Calculated properties

* Ni2Al3 [No. 164], O at a vacancy of Ni near Ni on Al's site, substituting one 2d Al atom: DFT-r2SCAN (remark: not checked against measurements) formation energy relative to that of interstitial O next to a vacancy of Al, vacancy on the 2d Al site -0.62 eV